Simulation summary

| Formula | Space group | Case | Functional | Result |
|---|---|---|---|---|
| Zr₅P₂Se₄ | C2/m, monoclinic | Vac(Se)× defect (6-fold site), 33-atom supercell, elemental reference states | r2SCAN+D3(BJ) | energy of formation 4.73 eV |
| KCuH2 | C2/m | neutral H vacancy (site 1 of 2), 32-atom cell | rMS-RPBEl | net spin magnetic moment per cell 1 Bohr magnetons; largest single-site spin moment (m_max) 0.066 Bohr magnetons |